crystal; system; method; remark; result
amorphous Si3N4 with 4.3 NH2 and 4.3 NH per nm²; reaction N-H* + Ru(C6H6)(chd) → N-Ru(C6H6)(chd·H)* (Ru(C6H6)(chd) = (benzene)(1,3-cyclohexadiene)ruthenium), 1.16 nm² cell, gas at 10 Pa; transition-state theory on optB88-vdW//r2SCAN+rVV10; "r2SCAN+rVV10 missed its lab check on sticking probabilities; a lower path may exist; its edge-sharing tetrahedra may be unusually reactive; one patch of a glass that a learned potential made; other bonds change too; the slab has a lower form"; "Arrhenius parameter Ea for the rate constant from the adsorbed state at 250 °C 1.52 eV; log10(k/s⁻¹) from the adsorbed state at 250 °C -1.4; log10 kr (reverse reaction, kr in s⁻¹) at 250 °C 7.1; log10 of the gross forward rate per site in s⁻¹ at 250 °C, not corrected for the reverse reaction -6.2"
bare Ru(0001); "reaction HfCl4 → HfCl3* + Cl* at a full inhibitor layer of butanoic acid (bound by nPrCOOH → C4H7O2* + ½ H2; 6.3 per nm²), less one molecule per cell,, 1.57 nm² cell, gas at 10 Pa"; transition-state theory on r2SCAN+rVV10; "not checked against measurements; from a constrained structure, not a true saddle; the inhibitors move aside, over an unknown barrier; the top may be a constrained point on the way into the layer; with estimated vibrations"; "Arrhenius parameter Ea for the rate constant from the adsorbed state at 250 °C 0.71 eV; log10 of the attempt frequency for reaction from the adsorbed state in s⁻¹ at 250 °C 12.1; log10(k/s⁻¹) from the adsorbed state at 250 °C 5.2; log10 of the reactive sticking probability at 250 °C -9.0"
bare (110) face of tungsten; "reaction Et2S → C4H9S* + H* (by C-H scission; Et2S = diethyl sulfide), 1.13 nm² cell, gas at 10 Pa"; transition-state theory on optB88-vdW//r2SCAN+rVV10; r2SCAN+rVV10 missed its lab check on sticking probabilities; "Arrhenius parameter Ea for the rate constant from the adsorbed state at 250 °C 0.59 eV; log10(k/s⁻¹) from the adsorbed state at 250 °C 6.4; log10 kr (reverse reaction, kr in s⁻¹) at 250 °C 1.9; log10 of the reactive sticking probability at 250 °C 0.0"
model SiOCH: methylated a-SiO2, 2.8 Si-CH3 nm⁻², 1.4 OH nm⁻²; reaction O-H* + HfCp2Me2 → O-Hf(C5H5)2Me* + CH4 (HfCp2Me2 = bis(cyclopentadienyl)dimethylhafnium), 1.45 nm² cell, gas at 10 Pa; transition-state theory on rev-vdW-DF2//r2SCAN+rVV10; "this method missed its lab check on sticking probabilities; one patch of a glass that a learned potential made; the slab may have a lower form"; "Arrhenius parameter Ea for the rate constant from the adsorbed state at 250 °C 0.36 eV; log10(k/s⁻¹) from the adsorbed state at 250 °C 7.6; log10 kr (reverse reaction, kr in s⁻¹) at 250 °C -13.7; log10 of the reactive sticking probability at 250 °C -5.0"
amorphous Al2O3 surface with an OH density of 7.2 nm⁻²; "reaction O-H* + MoO2Cl2 → O-MoO2Cl* + HCl at a full inhibitor layer of chlorotrimethylsilane (bound by SiMe3Cl + H* → SiC3H9* + HCl; 2.7 per nm²), less one molecule per cell,, 1.11 nm² cell, gas at 10 Pa"; transition-state theory on rev-vdW-DF2//r2SCAN+rVV10; "not checked against measurements; one patch of a glass that a learned potential made; the slab has a lower form; with estimated vibrations"; "Arrhenius parameter Ea for the rate constant from the adsorbed state at 400 °C 1.03 eV; log10(k/s⁻¹) from the adsorbed state at 400 °C 5.5; log10 kr (reverse reaction, kr in s⁻¹) at 400 °C 8.5; log10 of the reactive sticking probability at 400 °C -5.6"
amorphous TiO2 surface with an OH density of 4.1 nm⁻²; "reaction O-H* + Ru(tmm)(CO)3 → O-Ru(CO)3(tmm·H)* (Ru(tmm)(CO)3 = tricarbonyl(trimethylenemethane)ruthenium) at a full inhibitor layer of 3-hexyne (bound by hexyne + H* → C6H11*; 2.7 per nm²), less one molecule per cell,, 1.46 nm² cell, gas at 10 Pa"; transition-state theory on optB88-vdW//r2SCAN+rVV10; "not checked against measurements; one patch of a glass that a learned potential made; with estimated vibrations"; "Arrhenius parameter Ea for the rate constant from the adsorbed state at 250 °C 1.05 eV; log10(k/s⁻¹) from the adsorbed state at 250 °C 2.1; log10 kr (reverse reaction, kr in s⁻¹) at 250 °C 2.0; log10 of the gross forward rate per site in s⁻¹ at 250 °C, not corrected for the reverse reaction -3.8"
hydroxylated monoclinic ZrO2(-111), with 4.5 bridging OH per nm²; reaction O-H* + Hf(NO3)4 → O-Hf(NO3)3* + HNO3, 1.33 nm² cell, gas at 10 Pa; transition-state theory on ωB97M-V//r2SCAN+rVV10; "r2SCAN+rVV10 missed its lab check on sticking probabilities; a higher saddle may lie on the way; a lower path may exist; includes a rearrangement of the surface; the adsorbed molecule has a nearly broken bond; the saddle may be that of another motion"; "Arrhenius parameter Ea for the rate constant from the adsorbed state at 250 °C 1.77 eV; log10(k/s⁻¹) from the adsorbed state at 250 °C -3.8"
bare TiN(100) slab; "reaction MoCl5 → MoCl4* + Cl* at a full inhibitor layer of pivalic acid (bound by tBuCOOH → C5H9O2* + ½ H2; 3.9 per nm²), less one molecule per cell,, 1.78 nm² cell, gas at 10 Pa"; transition-state theory on optB88-vdW//r2SCAN+rVV10; "not checked against measurements; each molecule is taken to wait as the bound ion; the adsorbed precursor is ionized, so this holds only at about one per cell; with estimated vibrations"; "Arrhenius parameter Ea for the rate constant from the adsorbed state at 400 °C 0.59 eV; log10(k/s⁻¹) from the adsorbed state at 400 °C 6.4; log10 of the gross forward rate per site in s⁻¹ at 400 °C, not corrected for the reverse reaction 3.8"
amorphous HfO2 surface with an OH density of 6.7 nm⁻²; "reaction O-H* + HfCp(NMe2)3 → O-Hf(C5H5)(NMe2)2* + HNMe2 (HfCp(NMe2)3 = (cyclopentadienyl)tris(dimethylamido)hafnium) at a full inhibitor layer of acetylacetone (enol) (bound by Hacac + OH* → C5H7O2* + H2O; 3.3 per nm²), 1.19 nm² cell, gas at 10 Pa"; transition-state theory on ωB97M-V//r2SCAN+rVV10; "not checked against measurements; a higher saddle may lie on the way; a surface atom is drawn up, over an unknown barrier; an unconfirmed saddle; one patch of a glass that a learned potential made; with estimated vibrations"; "Arrhenius parameter Ea for the rate constant from the adsorbed state at 250 °C 2.44 eV; log10(k/s⁻¹) from the adsorbed state at 250 °C -15.4; log10 kr (reverse reaction, kr in s⁻¹) at 250 °C 4.7; log10 of the reactive sticking probability at 250 °C -27.2"
bare (111) face of copper; "reaction Zr(NMe2)4 → C8H23N4Zr* + H* (by C-H scission; Zr(NMe2)4 = tetrakis(dimethylamido)zirconium) at a full inhibitor layer of butanethiol (bound by BuSH → C4H9S* + ½ H2; 6.1 per nm²), less one molecule per cell,, 1.48 nm² cell, gas at 10 Pa"; transition-state theory on optB88-vdW//r2SCAN+rVV10; "not checked against measurements; with estimated vibrations"; "Arrhenius parameter Ea for the rate constant from the adsorbed state at 250 °C 2.38 eV; log10(k/s⁻¹) from the adsorbed state at 250 °C -12.2; log10 of the reactive sticking probability at 250 °C -23.5"
bare (110) face of molybdenum; "reaction ZnEt2 → C4H9Zn* + H* (by C-H scission; ZnEt2 = diethylzinc), 1.12 nm² cell, gas at 10 Pa"; transition-state theory on rev-vdW-DF2//r2SCAN+rVV10; "this method missed its lab check on sticking probabilities; with estimated vibrations"; "Arrhenius parameter Ea for the rate constant from the adsorbed state at 250 °C 0.16 eV; log10(k/s⁻¹) from the adsorbed state at 250 °C 11.8; log10 of the reactive sticking probability at 250 °C 0.0"